Computed values

Crystal  Symmetry  System  Method  Remark  Surface energy σ [J/m²]
ScAlGe  C2/m  (100) surface, 8.2 Å film  HSE12+SOC  doubtful: it includes the strain energy of another functional's geometry  0.98
Hf4ZnInC2 (11-20) surface  P-6m2  8.2 Å film  PET-MAD-S 1.6 (machine-learned potential)  -  2.25
Sr2Pt2Pd2P3 (100) surface  I-4m2  8.3 Å film  DFT (LDA)  doubtful: it includes the strain energy of another functional's geometry  1.54
CoPtNiAl (11-20) surface  R3m  8.1 Å film  DFT (LDA)  doubtful: it includes the strain energy of another functional's geometry  1.97
Fe4Co3PtNi2 (010) surface  Amm2  3.6 Å film  MACE-MPA-0 (machine-learned potential)  -  2.11
Ba2NiGe  R3m  (11-20) surface, 8.5 Å film  hybrid DFT (HSE06)  doubtful: it includes the strain energy of another functional's geometry  0.51
Ba2MgAs2  Cmc21  (100) surface, 4.5 Å film  hybrid DFT (HSE06)  -  0.56
ZrPt6Zn5 (010) surface  Cmmm  18.0 Å film  HISS  doubtful: it includes the strain energy of another functional's geometry  1.85
BaHfSe3 (001) surface  Cmcm  10.4 Å film  BEEF-vdW  doubtful: it includes the strain energy of another functional's geometry  0.37
RuRh2Pt6 (010) surface  C2/m  7.7 Å film  r²SCAN+SOC  doubtful: it includes the strain energy of another functional's geometry  2.30
Sr2SiO4 (distrontium silicate)  Fddd  (001) surface, 6.4 Å film  DFT (r2SCAN)  -  0.80
B2 YbIr (110) surface  -  9.3 Å film  PET-OMat-S (machine-learned potential)  -  1.40